Simulation summary

Formula & Space group & Case & Method & Result \\
\hline
titanite-type CaGe$_2$O$_5$ & C2/c, no. 15 & Cr-on-Ca substitution ($\mathrm{Cr_{Ca}}$), 1 out of 4 & r²SCAN & net spin moment of the cell 4 μB; largest spin moment on one atom 3.311 μB \\
TaRuSi & P2$_1$/m, no. 11 & (010) facet, 5.6-Å-thick slab & PBEsol & work function 4.65 eV \\